| formula | symmetry | system | functional | remark | result |
|---|---|---|---|---|---|
| TaC | Fm-3m | B trapped at a vacancy of C, B next to 6 Ta, including the vacancy's formation, B taken from α-rhombohedral B, removed C referred to the pure element | RPBE on rescaled r2SCAN geometries | not checked against measurements | heat of solution without zero-point correction -0.06 eV |
| β-silicon nitride | - | As<sub>N</sub> center, charge -3, spin 1/2, on the N site with 3 Si at a mean 1.74 Å, about C1 symmetry, nucleus: Si with 3 N at 1.86 to 1.88 Å, 2.67 Å from the atom with the most spin | DD-PBE0 on HSE06 geometries | this charge is never the stable one; the isotropic part lacks core polarization | isotropic hyperfine constant a(²⁹Si) 37.8 MHz; ²⁹Si anisotropic HFCC A<sub>aniso</sub> (A∥ = A<sub>iso</sub> + 2A_aniso) -13.5 MHz |
| (2×1)-reconstructed Ge(100) surface with each dimer atom capped by a single H | - | etch step (*Ge)GeF3 + HF(g) → *GeH + GeF4(g) (HF breaking the last Ge-Ge back bond; once the site has reacted with 2 HF), 1.28 nm² cell | transition-state theory on r2SCAN+rVV10 | this method missed its lab check on barriers; a lower path may exist | log10 of the reaction rate per free site in s⁻¹ from the gas phase at 1 Torr and 25 °C -22.5; log10 of the reaction rate per free site in s⁻¹ from the gas phase at 1 Torr and 250 °C -11.7; log10 of the reaction rate per free site in s⁻¹ from the gas phase at 1 Torr and 600 °C -5.8; log10(k/s⁻¹) for barrier crossing from the adsorbed state at 25 °C -19.4; log10(k/s⁻¹) for barrier crossing from the adsorbed state at 250 °C -5.8; log10(k/s⁻¹) for barrier crossing from the adsorbed state at 600 °C 1.4 |
| gas-phase protolysis Ru(EtCp)2 + HCOOH → Ru(EtCp)(HCOO) + EtCpH | - | EtCpH: 1-ethylcyclopentadiene | PW6B95-D3(BJ)//ωB97X-D3(BJ) | the same calculation in ωB97M-V missed its lab check on activation energies; the saddle lies below the separated products | singlet TS enthalpy relative to isolated reactants (T = 298 K) 164.9 kJ mol⁻¹ |
| aqueous-phase reaction of the HF<sub>2</sub>⁻ anion with the cyclic silicon nitride cluster Si(OH)<sub>2</sub>NH(SiH<sub>2</sub>NH)<sub>2</sub> that breaks the Si–N bond of Si(OH)<sub>2</sub>-NH | - | 3 further explicit waters, etchant at 1 mol/L, an alternative to the lowest path found, associative path | ωB97M-V/SMD//B3LYP-D4 | this method missed its lab check; ωB97M-V's Si-N barriers are far below those from measured etch rates | maximum Gibbs energy rise from the reactants or any minimum to a later transition state at 25 °C 59.8 kJ mol⁻¹ |
| OH-terminated amorphous HfO<sub>2</sub> (6.7 OH nm⁻²) | - | reaction O-H* + HfI4 → O-HfI3* + HI at a full inhibitor layer of (dimethylamino)trimethylsilane (bound by SiMe3(NMe2) + H* → SiC3H9* + C2H7N; 2.5 per nm²), 1.19 nm² cell, gas at 10 Pa | transition-state theory on r2SCAN+rVV10 | not checked against measurements; one patch of a glass that a learned potential made; with estimated vibrations | log10 of the site-normalised net rate (s⁻¹) at 150 °C, parallel reactions not considered -7.5; log10 of the site-normalised net rate (s⁻¹) at 250 °C, parallel reactions not considered -6.5; log10 of the site-normalised net rate (s⁻¹) at 350 °C, parallel reactions not considered -5.8 |
| zinc blende GaN doped with 37.5% Sc on the cation sites | - | stress-free, one quasi-random Ga30Sc18N48 cell | r2SCAN+rVV10 | - | effective coordination number (ECN) of Ga 4.0; average bond length of Ga 1.964 Å; effective coordination number (ECN) of Sc 4.0; average bond length of Sc 2.076 Å; effective coordination number (ECN) of N 3.9; average bond length of N 1.999 Å |
| Cu(111) (clean surface) | - | intact adsorbed BuNH2, coverage 1.14 per nm² | r2SCAN on r2SCAN+rVV10 geometries | - | electron work function (EWF) with adsorbate 3.62 eV |
| Si(001)-supported HfO<sub>2</sub>/SiO<sub>2</sub> containing La dopants | - | Si atom (bonded to 4 O at 1.61 to 1.63 Å; 2.2 Å into the amorphous SiO2 from the SiO2/HfO2 interface nearest the channel's upper face) in a stack | HSE06 ΔSCF | atoms' shifts narrowly missed their lab check; one small model of the interface; the frozen core made Si's shifts 12% too large in test molecules; includes this model's interface dipole | Si 2p core-level shift with respect to the mean binding energy in the silicon interior 3.49 eV |
| wurtzite beryllia | P6<sub>3</sub>mc | F<sub>O</sub> center | r²SCAN | this charge state isn't settled; may be far off, from a poor partition | Bader charge on F for defect charge state q = -3 -1.02 e |
| pair of neutral V and Ni atoms in vacuum | - | lowest electronic state found, the interaction energy over the bare nuclei's repulsion | scalar-relativistic r2SCAN | not checked against measurements; r2SCAN's free V atom has a configuration that isn't the lowest in CCSD(T) | screening function χ at an internuclear separation of 1.4 Å 0.000774; screening function χ at an internuclear separation of 1.5 Å 0.000337; screening function χ at an internuclear separation of 1.6 Å 4.57e-05; screening function χ at an internuclear separation of 1.8 Å -0.000283; screening function χ at an internuclear separation of 2 Å -0.000422 |
| Gd-doped polar orthorhombic ZrO<sub>2</sub> (Pca2₁) with Gd on 6.25% of cation sites and charge-compensating vacancies on 1.56% of O sites | - | clamped to the polar phase's (111) plane at +1% biaxial strain, in its own lowest orientation, one quasi-random Zr30Gd2O63 cell | r2SCAN+rVV10 | not checked against measurements | smallest pseudocubic lattice constant 5.107 Å; middle pseudocubic lattice parameter 5.150 Å; longest pseudocubic lattice constant 5.296 Å |
| AlMe2(OiPr) adsorbed on dried amorphous SiO2, with strained, exposed Si and 1.4 free OH per nm² | - | coverage 0.69 per nm², intact | r2SCAN+rVV10 | one small patch, and a learned potential made the glass; the surface is metastable, as it has a lower form; at best metastable, as a reacted form is lower in r2SCAN+rVV10 | Bader charge on the adsorbate (net, positive for electron loss) 0.07 e; vacuum level shift ΔE<sub>vac</sub> due to adsorption -0.74 eV |
| gamma-ZrNiH<sub>3</sub> | - | r2SCAN structure, axes a < c < b | GGA-PBEsol | - | G/A (ballistic) across (001) 0.508 ×10¹⁵ S/m²; G/A (ballistic) across (100) 0.552 ×10¹⁵ S/m²; G/A (ballistic) across (010) 0.473 ×10¹⁵ S/m²; G/A (ballistic) across (110) 0.557 ×10¹⁵ S/m²; G/A (ballistic) across (101) 0.573 ×10¹⁵ S/m²; G/A (ballistic) across (011) 0.499 ×10¹⁵ S/m² |
| gaseous IrI3 | - | name: iridium triiodide | PBE0-D3(BJ)//ωB97X-D3(BJ) | a ground state's spin is unsure | triplet energy relative to the singlet (without ZPE) -0.10 eV; electronic energy difference E(quintet) − E(singlet) 0.07 eV |
| amorphous InGaZnO<sub>4</sub> | - | Ga atom (bonded to 4 O; 2.99 Å from the defect) at an O vacancy holding two H (charge +2; as one H on metal and a hydroxyl; the missing O was bonded to 2 In, 1 Ga and 1 Zn; nearest metals In at 2.0 Å, Zn at 2.1 Å, Ga at 2.3 Å, In at 2.8 Å and Zn at 3.2 Å) | LAK on r2SCAN geometries | such values missed their lab check; a learned potential made the glass | ⁷¹Ga quadrupolar coupling constant C_Q 20.4 MHz |
| formation of SiHOC(CH<sub>3</sub>)(CHC(CH<sub>3</sub>)(O))* and H* from SiH<sub>2</sub>OC(CH<sub>3</sub>)(CHC(CH<sub>3</sub>)(O))* on the PtSi(011) surface terminated by Si atoms (axes chosen so that b < a < c) | - | - | harmonic transition-state theory on RPBE//rev-vdW-DF2 | an earlier saddle may be higher; no saddle was found on the path | log10 k<sub>f</sub>(200 °C) in s⁻¹ 13.0; log10 k<sub>f</sub>(300 °C) in s⁻¹ 13.1; log10 k<sub>f</sub>(400 °C) in s⁻¹ 13.1; lg(k<sub>rev</sub>/s⁻¹) at 300 °C, site-normalised, unit coverages 8.0 |
| the reaction CH3CH2CH2CH3* → CH3CH2CH2CH2* + H* on Ni/Si-terminated NiSi(111) | - | - | harmonic transition-state theory on optB88-vdW//rev-vdW-DF2 | the same calculation in rev-vdW-DF2 missed its lab check on barriers | log10 k<sub>f</sub>(200 °C) in s⁻¹ -1.3; log10 k<sub>f</sub>(300 °C) in s⁻¹ 0.9; log10 k<sub>f</sub>(400 °C) in s⁻¹ 2.5; lg(k<sub>rev</sub>/s⁻¹) at 300 °C, site-normalised, unit coverages -5.7; log10 of the reaction probability per incident gas molecule at 300 °C -10.2 |
| N(CH<sub>3</sub>)<sub>3</sub>(ads) → CH<sub>3</sub>N(CH<sub>2</sub>)CH<sub>3</sub>(ads) + H(ads) on the Mo(110) surface | - | - | harmonic transition-state theory on RPBE//rev-vdW-DF2 | - | log10 k<sub>f</sub>(200 °C) in s⁻¹ 6.2; log10 k<sub>f</sub>(300 °C) in s⁻¹ 7.3; log10 k<sub>f</sub>(400 °C) in s⁻¹ 8.1; lg(k<sub>rev</sub>/s⁻¹) at 300 °C, site-normalised, unit coverages 2.1; log10 of the reaction probability per incident gas molecule at 300 °C -8.8 |
| O(2×2)/Ru(0001) surface with hcp-site O at 1/4 ML coverage | - | Si atom (bonded to 4 O) of intact adsorbed Si(OEt)4, coverage 0.99 per nm² | r2SCAN on r2SCAN+rVV10 geometries | the hole is probably overscreened in this small cell | net Bader charge of the core-ionized silicon atom, core-hole charge included 3.38 e; extra electrons in the adsorbate's Bader volumes with the core hole relative to the ground state (overestimate of charge transfer) 0.35 |
| the gas-phase reaction In(OEt)3 → In(OEt)2 + OEt | - | - | a collision-limit estimate on CCSD(T)//PBE0-D3(BJ) | not checked against measurements | common logarithm of an upper bound on the high-pressure-limit rate constant in s⁻¹ at 200 °C -13.1; common logarithm of an upper bound on the high-pressure-limit rate constant in s⁻¹ at 300 °C -7.3; common logarithm of an upper bound on the high-pressure-limit rate constant in s⁻¹ at 400 °C -3.2 |
| pair of neutral Ta and Bi atoms in vacuum | - | lowest electronic state found, relative to the separate atoms | scalar-relativistic MP2 | not checked against measurements; lacks spin-orbit coupling, which matters here | interatomic potential at 2 Å 2.148 eV; interatomic potential at 2.2 Å -1.611 eV; interatomic potential at 2.4 Å -2.827 eV |
| (CH3)3SiCl adsorbed on bare Ti(0001) | - | coverage 0.84 per nm², reacted: split into SiC3H7 (on Ti), 2 × H (on Ti) and Cl (on Ti), 1 Si-Cl and 2 C-H bonds opened | r2SCAN+rVV10 | this method missed its lab check; the slab's magnetism is unchecked; the slab's magnetism is probably much exaggerated; other products may be lower | E<sub>ads</sub> for reactive adsorption from the gas phase (negative if exothermic) -5.31 eV |
| the aqueous equilibrium [Zn(C3H4N2)(H2O)5]²⁺ ⇌ [Zn(C3H4N2)(OH)(H2O)3]⁺ + H2O + H⁺ | - | ligand, in any protonation state: pyrazole | PBE0-D3(BJ)/SMD//B3LYP-D4 with 12 explicit outer waters | the same calculation in ωB97M-V/SMD missed its lab check; the method's mean absolute error on like measurements is 2.2 log units | pKa value at 25 °C 5.0 |
| reaction of adsorbed Mo(NH<sub>2</sub>)(OH) with adsorbed H to produce adsorbed Mo(NH<sub>2</sub>) and H<sub>2</sub>O on the Mo/N-terminated (001) surface of β-Mo<sub>2</sub>N | - | - | harmonic transition-state theory on RPBE//rev-vdW-DF2 | the program warned about an electronic state; a much lower path may exist | log₁₀(k<sub>1</sub>/s⁻¹), forward step, per site with θ = 1 for each adsorbed reactant, T = 200 °C -12.0; log₁₀(k<sub>1</sub>/s⁻¹), forward step, per site with θ = 1 for each adsorbed reactant, T = 300 °C -7.5; log₁₀(k<sub>1</sub>/s⁻¹), forward step, per site with θ = 1 for each adsorbed reactant, T = 400 °C -4.4 |
| zinc-blende BP | F-43m | O on P's site, charge +1, no free-carrier scattering, 1e20 defects/cm³ | PBEsol (partly with r2SCAN force constants) + T-matrix and Boltzmann transport | the same calculation in r2SCAN missed its lab check on dopants that give free carriers | lattice thermal conductivity κ<sub>L</sub> at 300 K in the mass-only approximation for defect scattering 404 W/mK; lattice thermal conductivity at 300 K with defect scattering from force-constant changes only 196 W/mK |
| reaction HfF<sub>4</sub>(AsH<sub>3</sub>)(g) + e⁻ → HfF<sub>3</sub>(AsH<sub>3</sub>)⁻(g, weakly bound fragment complex) + F(g) | - | - | ωB97M-V//ωB97X-D3(BJ) | not checked against measurements | 0 K thermochemical threshold energy 5.86 eV |
| a-InGaZnO (In:Ga:Zn = 1:1:4) | - | O atom (bonded to 1 In, 1 Ga and 1 Zn; 3.01 Å from the defect) at an O vacancy (charge +2; the missing O was bonded to 1 In, 1 Ga and 1 Zn; nearest metals In at 2.2 Å, Zn at 2.3 Å, Ga at 2.8 Å, Zn at 3.1 Å and Zn at 3.4 Å) | HSE06 on r2SCAN geometries | such values missed their lab check; a learned potential made the glass | oxygen-17 quadrupolar coupling C_Q 4.30 MHz |
| free-standing Hf<sub>0.5</sub>Zr<sub>0.5</sub>O<sub>2</sub> slab (parent phase: non-polar orthorhombic Pbcn, orientation: (111), cation layers: 5) | - | indexed on a 4.9 × 5.7 × 5.2 Å cell, Hf and Zr in alternate planes, bare | LDA on r2SCAN+rVV10 geometries | not checked against measurements; it may have no barrier to the lower form; only metastable | γ<sub>surf</sub> (mean of both faces) 1.5 J/m2; relative energy with the bulk monoclinic (P21/c) phase set to zero 648.1 meV per cation; magnitude of the vacuum-level offset between the two faces 0.14 eV |
| a-InGaZnO (In:Ga:Zn = 4:2:3) | - | O atom (bonded to 2 In and 2 Zn; 3.76 Å from the defect) at an O vacancy holding two H (charge +2; as one H on metal and a hydroxyl; the missing O was bonded to 3 In and 1 Zn; nearest metals In at 2.0 Å, Zn at 2.1 Å, In at 2.3 Å, In at 2.7 Å and Ga at 3.1 Å) | HSE06 on r2SCAN geometries | such values missed their lab check; a learned potential made the glass | oxygen-17 quadrupolar coupling C_Q -2.94 MHz |
| single Pb adatom on substrate-free graphene with a Stone-Wales defect | - | - | HSE06+rVV10 on r2SCAN+rVV10 geometries | not checked against measurements | permeation barrier across the sheet, referenced to the landing site 8.56 eV |
| monoclinic (P21/c) ZrO2 | - | clamped to the polar phase's (001) plane at -3% biaxial strain, in its own lowest orientation | r²SCAN | not checked against measurements | relative energy (polar Pca2_1 film = 0) -43.0 meV per formula unit |